At the the Boltzmann equation for a metal (on r2SCAN's electron-phonon coupling, with PBEsol's spin-orbit correction) level, MoWV [P3m1, trigonal] (spin-orbit: if heavy) shows a phonon-limited electrical resistivity at 300 K (r2SCAN, including any spin-orbit correction) of 5.39 uOhm cm, a r2SCAN electron-phonon resistivity at 300 K in the lowest-resistivity direction, including any SOC correction of 4.62 uOhm cm, a r2SCAN electrical resistivity anisotropy ratio (max/min, including any SOC correction) of 1.27, an electron mean free path λ at 300 K (r2SCAN, with any SOC correction) of 17.1 nm, an electron transport relaxation time τ_tr at 300 K (Drude model, r2SCAN, incl. any SOC correction) of 21.1 fs and a ρ(300 K) for 8 nm × 8 nm wire (r2SCAN, SOC-corrected where applicable) of 11.3 uOhm cm.
At the DFT (r2SCAN) level, Nb₂TaTi [Fm3̄m, cubic] shows a site magnetic moment (max.) of 0.70 Bohr magnetons, a saturation magnetisation μ_0M_s of 0.20 T, a magnitude of the spin polarization at the Fermi level of 0.00 % and a magnetic energy difference ΔE = E_other − E_FM (lowest-energy other order) of 14 meV per magnetic atom.